Relaxed structures from a DFT study of the reaction CO2* → CO* + O* on Ni-terminated δ-Ni2Si(100) (axes b < a < c) precovered with 5.7 CO per nm²

They can include metastable forms and reference structures, such as a clean host or a free molecule. Learned potentials proposed many of the starting structures, and made any amorphous part.

A slab (C6Ni48O6Si24), relaxed in rev-vdW-DF2 with the first 32 atoms held:
84
Lattice="10.2355 0 0 -0.551 10.2207 0 0 0 22.5" pbc="T T F"
Ni 0.311 1.679 6
Ni 7.85 4.234 6
Ni 5.154 6.789 6
Ni 2.457 9.344 6
Ni 4.737 0.949 6.646
Ni 2.041 3.504 6.646
Ni 9.58 6.059 6.646
Ni 6.883 8.614 6.646
Si 9.008 0.055 6.872
Si 6.311 2.61 6.872
Si 3.615 5.165 6.872
Si 0.918 7.72 6.872
Si 2.542 1.332 7.232
Si -0.155 3.887 7.232
Si 7.384 6.443 7.232
Si 4.687 8.998 7.232
Ni 8.507 2.226 7.459
Ni 5.81 4.782 7.459
Ni 3.114 7.337 7.459
Ni 0.417 9.892 7.459
Ni 6.777 0.401 8.104
Ni 4.081 2.956 8.104
Ni 1.384 5.511 8.104
Ni 8.923 8.067 8.104
Ni 0.762 2.154 8.508
Ni 8.3 4.709 8.508
Ni 5.604 7.264 8.508
Ni 2.907 9.819 8.508
Ni 9.268 0.329 9.154
Ni 6.571 2.884 9.154
Ni 3.874 5.439 9.154
Ni 1.178 7.994 9.154
Si 5.006 1.221 9.312
Si 2.292 3.782 9.316
Si 9.844 6.325 9.316
Si 7.14 8.897 9.312
Si 6.06 5.052 9.736
Si 3.355 7.592 9.74
Si 0.674 10.156 9.736
Si 8.727 2.459 9.799
Ni 2.8 1.608 9.905
Ni 0.07 4.125 9.919
Ni 7.645 6.715 9.905
Ni 4.91 9.233 9.921
Ni 1.835 5.987 10.521
Ni 7.17 0.816 10.57
Ni 4.594 3.43 10.645
Ni 9.368 8.604 10.645
Ni 0.351 1.636 11.055
Ni 7.805 4.271 11.055
Ni 5.093 6.738 11.102
Ni 2.409 9.281 11.102
Ni 4.692 0.886 11.518
Ni 1.988 3.498 11.543
Ni 9.576 6.006 11.543
Ni 6.822 8.566 11.518
Si 3.584 5.07 12.018
Si 0.824 7.684 12.018
Si 2.501 1.293 12.173
Ni 8.479 2.197 12.213
Si 6.231 2.515 12.176
Si 7.346 6.399 12.173
Si 4.633 8.941 12.247
Si 8.367 10.191 12.176
Si -0.174 3.867 12.262
Ni 3.048 7.268 12.513
Ni 5.805 4.754 12.613
Ni 0.389 9.885 12.612
Ni 6.728 0.35 12.96
Ni 3.989 2.868 12.981
Ni 1.413 5.542 12.953
Ni 8.84 7.97 12.981
C 2.406 6.591 14.19
C 5.957 4.998 14.361
C 0.624 10.05 14.361
C 6.677 0.297 14.729
C 3.799 2.655 14.731
C 8.636 7.77 14.731
O 2.547 6.739 15.34
O 6.047 5.155 15.497
O 0.776 10.146 15.497
O 6.649 0.269 15.877
O 3.671 2.496 15.862
O 8.483 7.635 15.862
